Calculated properties

Immm Sr2PdO3(001) on P21/c SrNb2O6(010)
functional: r2SCAN+rVV10 with HSE06 band edges
valence-band edge of the film above that of the substrate: 1.91 eV
conduction-band edge of the film above that of the substrate: -0.574 eV

Cmc21 K2Se3(110) on Cmc21 Rb2Se3(110)
functional: r2SCAN+rVV10 with HSE06 band edges
valence-band edge of the film above that of the substrate: -0.0554 eV
conduction-band edge of the film above that of the substrate: -0.116 eV

hexagonal MoP (0001) on a hexagonal Nb2AlC (0001) substrate, lattice match 2
functional: r2SCAN+rVV10
W_sep: 6.17 J m-2
smallest cross-interface atomic separation: 2.90 Å
contact potential difference Φ(film) − Φ(substrate): -0.562 eV

CuGe2As3 (Cc), (101) surface plane
functional: r2SCAN+rVV10
surface energy γ: 0.8 J m-2